DFT results

When GeBi2SeTe3 in R3m is calculated with vdW-DF2, the lowest zone-center optical phonon frequency (negative if imaginary) is 24.52 cm-1.

We ran DFT (r2SCAN) on Hf<sub>2</sub>Cr<sub>3</sub>Mn in No. 166 (uniaxially strained by +3.6% along [11-20]) and found that its lowest zone-center optical phonon frequency (negative if imaginary) is 152.2 cm-1.